Formula & Symmetry & System & Method & Remark & Result \\
\hline
HfO2 & Pca21 & In migration by the interstitial mechanism, path: the lowest for long-range travel along one line, charge +1 & DFT (r2SCAN) & a rival form or path lies close; not checked against measurements & migration barrier at a hydrostatic volumetric strain of -1.5% 1.473 eV; migration barrier at a hydrostatic volumetric strain of +1.5% 1.266 eV; migration energy at -2% biaxial strain in the (001) plane 1.881 eV; activation energy for migration with uniaxial stress along [100] giving -1% strain 1.533 eV; activation energy for migration with uniaxial stress along [100] giving +1% strain 1.193 eV \\
ordered Hf$_{0.5}$Zr$_{0.5}$O$_2$ & Pc, No. 7 & Cu$_{\mathrm{i}}$ diffusion, an ordered alloy, path: the lowest for long-range travel along one line, charge +1 & DFT (r2SCAN) & a rival form or path lies close; not checked against measurements & migration barrier at a hydrostatic volumetric strain of -1.5% 1.194 eV; migration barrier at a hydrostatic volumetric strain of +1.5% 1.061 eV; migration energy at -2% biaxial strain in the (001) plane 1.286 eV; migration energy at +2% biaxial strain in the (001) plane 0.949 eV; activation energy for migration with uniaxial stress along [100] giving -1% strain 1.192 eV; activation energy for migration with uniaxial stress along [100] giving +1% strain 1.065 eV \\